Simulation summary

DFT-r2SCAN predicts that Zr5NbFe4 in P4/mmm has a largest local spin moment inside an integration sphere of 1.63 μB.